Calculations on an O atom (bonded to 1 In, 1 Ga and 2 Zn; 3.54 Å from the defect) at interstitial H (charge -1; as a hydroxyl; nearest metals Zn at 2.6 Å, In at 2.8 Å, Ga at 2.9 Å, Ga at 2.9 Å and In at 3.1 Å) in a-InGaZnO₄ at a low density of 5.53 g/cm³ with r2SCAN meta-GGA (remark: not checked against measurements; a learned potential made the glass; it may ionize in a larger cell; metals trap two of the electrons, and in HSE06 such forms are almost never as stable as charge +1; without the cell's charged background, about 0.2 eV higher per unit of positive charge; with the core hole its sign may differ) yield an initial-state ΔBE(O 1s) vs. the O mean in the defect-free film of 0.18 eV and an O 1s binding energy shift in the initial-state approximation, relative to the same atom without the defect of 0.04 eV. Calculations on an O atom (neighbours Ga at 1.83 Å (which has 4 O), Ga at 1.86 Å (3 O), In at 2.21 Å (6 O); 2.3 Å from the defect) at an O vacancy (charge 0; the missing O was bonded to 3 Ga; nearest metals Ga at 1.6 Å, Ga at 1.7 Å, Ga at 2.4 Å, Ga at 2.8 Å and Ga at 3.2 Å) in amorphous In-Ga-Zn-O (In:Ga:Zn = 1:4:1) with r2SCAN meta-GGA (remark: not checked against measurements; a learned potential made the glass; with the core hole its sign may differ) yield an initial-state ΔBE(O 1s) vs. the O mean in the defect-free film of 0.16 eV and an O 1s binding energy shift in the initial-state approximation, relative to the same atom without the defect of 0.35 eV.